First-principles data

Pb5SnSe6 in P-3m1; HSE06; computed largest Eg near the Fermi energy 0.613 eV; computed E_LUMO − E_HOMO 0.613 eV
K4H4Se2Mo5O23 in No. 5; DD-PBE0; computed largest Eg near the Fermi energy 5.517 eV; computed E_LUMO − E_HOMO 5.517 eV
Na2TlFeO4 (sodium thallium iron oxide) in No. 10, aluminum at the thallium position, substituted fraction x = 1/4; HSE06; computed largest Eg near the Fermi energy 2.916 eV; computed E_LUMO − E_HOMO 2.916 eV; total spin magnetic moment of the cell 0.000 μB; highest spin magnetic moment among all atomic sites 4.180 μB
SrBi2O6 (strontium bismuth oxide) in No. 162, hafnium at the bismuth position, substituted fraction x = 1/6; HSE06; computed largest Eg near the Fermi energy 2.357 eV; computed E_LUMO − E_HOMO 0.000 eV; total spin magnetic moment of the cell 1 μB; highest spin magnetic moment among all atomic sites 0.156 μB; vs observed: undoped SrBi2O6 (P-31m): optical gap 2.0 eV (diffuse reflectance)
Al4N3P in Cmc21; BEEF-vdW; computed largest Eg near the Fermi energy 1.984 eV; computed E_LUMO − E_HOMO 1.984 eV
CaTiF6 (calcium titanium fluoride) in No. 148, neutral calcium-site vacancy, 32-atom simulation cell; HSE06 (remark: doubtful: the run may have ended in a false, metastable or unconverged electronic or spin state); computed largest Eg near the Fermi energy 4.610 eV; computed E_LUMO − E_HOMO 0.875 eV; highest spin magnetic moment among all atomic sites 0.281 μB
Fe4TiSi3 (iron titanium silicide) in No. 123, phosphorus at the silicon position (site 1 of 3), substituted fraction x = 1/12; HSE06; computed largest Eg near the Fermi energy 0.887 eV; computed E_LUMO − E_HOMO 0.000 eV
wurtz-stannite MgCu2SiSe4, indium at the silicon position, substituted fraction x = 1/4; r²SCAN+rVV10; computed largest Eg near the Fermi energy 1.287 eV; computed E_LUMO − E_HOMO 0.000 eV
Zn7S2Te5 in No. 160, selenium at the sulfur position (site 1 of 2), 12.5% Se-doped; HSE06; computed largest Eg near the Fermi energy 1.285 eV; computed E_LUMO − E_HOMO 1.285 eV
ZrTi2Pt3Si3 (zirconium titanium platinum silicide) in No. 156, aluminum at the silicon position (site 1 of 3), substituted fraction x = 1/12; PBEsol; computed largest Eg near the Fermi energy 0.994 eV; computed E_LUMO − E_HOMO 0.000 eV
SiO2 in No. 2, magnesium at the silicon position (site 2 of 2), substituted fraction x = 1/12; r²SCAN0; computed largest Eg near the Fermi energy 4.652 eV; computed E_LUMO − E_HOMO 2.284 eV; total spin magnetic moment of the cell 2 μB; highest spin magnetic moment among all atomic sites 0.676 μB; vs observed: undoped SiO2 (phase not stated): band gap 9.0 eV (indirect)
delafossite CuAlO2 in No. 166; MN12-SX; computed largest Eg near the Fermi energy 3.699 eV; computed E_LUMO − E_HOMO 3.699 eV
BaSrTl2I6 (barium strontium thallium iodide) in No. 146, tellurium at the iodine position (site 1 of 2), 16.7% Te-doped; r2SCAN; computed largest Eg near the Fermi energy 2.691 eV; computed E_LUMO − E_HOMO 0.000 eV
CdGePAs in C2, Al substituting for Ge, 1 in 10; r2SCAN; computed largest Eg near the Fermi energy 0.774 eV; computed E_LUMO − E_HOMO 0.000 eV
Ga6AlP5As2 in No. 8, neutral arsenic-site vacancy (site 1 of 2), 42-atom simulation cell; r²SCAN+D3(BJ)-ATM; computed largest Eg near the Fermi energy 0.764 eV; computed E_LUMO − E_HOMO 0.236 eV
scheelite ZrGeO4, silicon at the oxygen position, 6.25% Si-doped; r2SCAN; computed largest Eg near the Fermi energy 1.950 eV; computed E_LUMO − E_HOMO 1.950 eV